First-principles data

PBE gives rutile-type CaBr2 (P42/mnm) (+2% uniaxial strain along [110], other dimensions held) an average electron effective mass of 0.47 mₑ.